CdBe2Se3 (Fdd2) / r2SCAN+rVV10 / lattice thermal conductivity along the a axis at 300 K from the Boltzmann transport equation with r2SCAN 6.77 W/(m·K) / b-axis lattice thermal conductivity at 300 K from the Boltzmann transport equation with r2SCAN 6.58 W/(m·K) / κ_L,c(300 K) from DFT (r2SCAN) + phonon BTE 6.89 W/(m·K) / Λ at κ_cum/κ_L = 0.5 (r2SCAN phonon BTE, 300 K) 221.4 nm / isotopically pure average lattice thermal conductivity at 300 K (r2SCAN, BTE) 6.94 W/(m·K) / τ_4ph⁻¹/τ_tot⁻¹ for heat-carrying modes (r2SCAN-BTE, T = 300 K) 9.1 %
PdTe5 (P2/m) / DFT-r2SCAN / ω_p,mid/ω_p,max (principal values) 0.97 / integrated solar absorptance A_sol of an optically flat surface 29 % / visible light transmission (VLT) at 10 nm film thickness 22 % / −ε′/ε″ (633 nm) 0.71 / 633 nm reflectivity 73 % / reflectance difference between polarizations at 633 nm 23 points
Zn3V2O8 (Cmce) / perturbation theory (r2SCAN) / optical dielectric constant (AMSET input) 4.6
antiperovskite La3InO (Pm-3m) / r2SCAN+rVV10 / enthalpy of formation -1.63 eV atom⁻¹